Formula	Symmetry	System	Theory	Remark	Result
Th7Te12	P-6, No. 174	neutral point defect N(i), 38 atoms per supercell	hybrid DFT (HSE06)	-	density of states within about 0.4 eV of the Fermi energy 0.190 states/eV per atom
Ca3Ag2Zn	P4/mmm	(101) surface, 3.4 Å film	DFT (LDA)	doubtful: it includes the strain energy of another functional's geometry	surface energy per unit area 1.16 J/m2
VSnS4	P21/c	(001) surface, 12.4 Å film	vdW-DF-cx	doubtful: it includes the strain energy of another functional's geometry	surface energy per unit area 0.51 J/m2
WPtNi2	I-4m2	(100) surface, 3.6 Å film	hybrid DFT (HSE06)	-	work function 5.16 eV
WMo6(001) surface	I4/mmm, No. 139	11.0 Å thick film	optB88-vdW	doubtful: it includes the strain energy of another functional's geometry	surface energy per unit area 3.51 J/m2
In4GaAs2Sb3(100) surface	Imm2, No. 44	8.9 Å thick film	rVV10	-	CBM depth below vacuum 4.16 eV
Ag2HfCl6	P-31m, No. 162	free-standing 2D crystal, 4L	rVV10	-	theoretical min. direct gap 2.509 eV
Co4NiCu(11-20) surface	P3m1, No. 156	3.7 Å thick film	vdW-DF	-	total magnetic moment per atom 1.32 μB/atom
Ti6Al2C	Fm-3m	(111) surface, 14.1 Å film	DFT (r2SCAN)	doubtful: it includes the strain energy of another functional's geometry	surface energy per unit area 1.89 J/m2
NaAcFeH6	P3m1, No. 156	neutral point defect V(Na), 54 atoms per supercell	DFT (r2SCAN)	doubtful	total spin moment per cell 1 μB; highest spin magnetic moment among all atomic sites 0.215 μB
Ga2AsSb	Pmn21	Zn substituting for Ga (site 3 of 4), 1 in 16	DFT (r2SCAN)	-	lattice constant a 4.133 Å; cell length b 16.72 Å; lattice constant c 5.922 Å; doped-site bond distance d_avg, averaged over the 4 nearest neighbours 2.531 Å; ΔV/V (per-atom volumes) -0.331 %
Ga3PAs2(010) surface	Cc, No. 9	11.8 Å thick film	hybrid DFT (HSE06)	-	average distance from each atom to its closest neighbor 2.383 Å; slab thickness between the outermost nuclei 10.41 Å; min. internuclear distance 2.329 Å
Sr2SiF8(001) surface	C2/m, No. 12	13.1 Å thick film	hybrid DFT (HSE06)	-	CBM depth below vacuum 0.49 eV
CsBaIrH6	F-43m	Ni substituting for Ir, 1 in 8	hybrid DFT (HSE06)	-	theoretical maximum gap around the Fermi energy 2.737 eV; total spin moment per cell 1 μB; highest spin magnetic moment among all atomic sites 0.419 μB
Gd2ZrO5	Cmcm, No. 63	-	r²SCAN+SOC	-	theoretical E_gap 4.09 eV
3R graphite (C)	-	point defect Li(C), 1 in every 64 substituted	r²SCAN+rVV10	doubtful: the cell's symmetry or starting geometry may have kept it from a lower structure	substitution energy E_sub 6.66 eV
Mn2CoNi	I-4m2, No. 119	-	DFT (r2SCAN)	doubtful: it relaxed to a cell whose proportions differ from the given one's by over 8%	total magnetic moment per atom 2.41 μB/atom
MgCd2HgTe4(11-20) surface	R3m, No. 160	4.6 Å thick film	hybrid DFT (HSE06)	-	average distance from each atom to its closest neighbor 2.745 Å; slab thickness between the outermost nuclei 2.828 Å; min. internuclear distance 2.717 Å
Li2BaGeO4	I-42m	(100) surface, 10.8 Å film	hybrid DFT (HSE06)	-	VBM depth below vacuum 6.82 eV
Nb9Pd25Ge2	Immm, No. 71	intermediate defect pair	optB88-vdW	-	density of states within about 0.4 eV of the Fermi energy 0.535 states/eV per atom
ScNiGa2(001) surface	Cmcm, No. 63	12.8 Å thick film	DFT (r2SCAN)	-	theoretical E_gap 0.00 eV
Mg3ZnCd2S3Se3	Cm	-	AM05	doubtful: it includes the strain energy of another functional's geometry	enthalpy of mixing ΔH_mix from the Cm end members MgZnSSe and MgCdSSe -1.787 meV/atom
Ba4Si2Te5S3	P1, No. 1	-	PET-OMat-S (machine-learned potential)	-	shear sound speed (polycrystalline) 1.571 km/s; elastic Debye temperature θ_D 157.4 K
Zr2V3Al	R-3m	Sn substituting for Al, 1 in 4	hybrid DFT (HSE06)	-	substitution energy E_sub -0.26 eV